First-principles data

gaseous SnCl(NH2)3, name: triamidochlorotin
functional: binary-encounter-Bethe (BEB) theory on G0W0 levels//ωB97X-D3(BJ)
remark: not checked against measurements
ionization rate constant Kiz for Maxwellian electrons at Te = 2 eV: 3.8e-16 m³/s
ionization rate constant Kiz for Maxwellian electrons at Te = 3 eV: 3.3e-15 m³/s
ionization rate constant Kiz for Maxwellian electrons at Te = 5 eV: 2.1e-14 m³/s
ionization rate constant Kiz for Maxwellian electrons at Te = 10 eV: 1.1e-13 m³/s